DFT results

Crystal; Space group; System; Functional; Result
anti-Ruddlesden-Popper Ca4Sb2O; I4/mmm; electrons; r²SCAN + SOC; "absolute Seebeck coefficient S(T = 600 K) at doping level N = 1e+18 cm⁻³ -441 μV K⁻¹; absolute Seebeck coefficient S(T = 600 K) at doping level N = 1e+19 cm⁻³ -248 μV K⁻¹; absolute Seebeck coefficient S(T = 600 K) at doping level N = 1e+20 cm⁻³ -97 μV K⁻¹"
Sr3P4O13; P-1, no. 2; electrons as charge carriers; HSE06 + SOC; "absolute Seebeck coefficient S(T = 900 K) at doping level N = 1e+18 cm⁻³ -543 μV K⁻¹; absolute Seebeck coefficient S(T = 900 K) at doping level N = 1e+19 cm⁻³ -346 μV K⁻¹; absolute Seebeck coefficient S(T = 900 K) at doping level N = 1e+20 cm⁻³ -163 μV K⁻¹"
Sc3As2; Pnma; -; r2SCAN meta-GGA; "mean vibrational wavenumber of the Sc sublattice 199 cm-1; mean vibrational wavenumber of the As sublattice 164 cm-1"
γ-Li3PS4; -; electrons as charge carriers; HSE06 + SOC; "highest power factor normalised by the relaxation time at 300 K 15 ×10¹⁰ W/(m K² s); highest power factor normalised by the relaxation time at 600 K 31 ×10¹⁰ W/(m K² s); highest power factor normalised by the relaxation time at 900 K 42 ×10¹⁰ W/(m K² s)"